Computed values

Q: What does r²SCAN give for Nb3CuAu2Zn6 (Cmmm) (-2.4% uniaxial strain along [010])?
A: The longest Cu bond length in the first coordination shell is 2.764 Å and the mean lateral strain ε_lat is 1.028 %.

Task: estimate the r²SCAN result for Ni6CuNb (Cmmm, #65) (at p = 4 GPa).
Answer: longest Cu bond length in the first coordination shell 2.536 Å and ΔV/V -1.762 %

Q: What does r²SCAN give for Cu5Ga (Cmmm) (+1% biaxial strain in the (001) plane)?
A: The longest Cu bond length in the first coordination shell is 2.598 Å and the strain perpendicular to the (001) plane is -1.313 %.

Task: estimate the r2SCAN+D3(BJ) result for CuCl3 (C2/m, #12) (-1.2% uniaxial deformation along [001]).
Answer: longest Cu bond length in the first coordination shell 2.333 Å and mean lateral strain ε_lat 0.246 %

Q: What does r²SCAN give for SnHgCu2Se2Te2 (Fmm2, #42)?
A: The longest Cu bond length in the first coordination shell is 2.561 Å.

Task: estimate the HSE result for K4Cu4SeS3 (Imm2) (-1.2% biaxial strain in the (010) plane).
Answer: longest Cu bond length in the first coordination shell 2.397 Å and strain perpendicular to the (010) plane 0.646 %

Task: estimate the r²SCAN result for Ti6Cd2Cu (Fmmm) (+2.25% uniaxial strain along [010]).
Answer: longest Cu bond length in the first coordination shell 3.025 Å

Q: What does r²SCAN give for wurtz-stannite ZnCu2SiS4 (at p = 10 GPa)?
A: The longest Cu bond length in the first coordination shell is 2.225 Å and the ΔV/V is -8.868 %.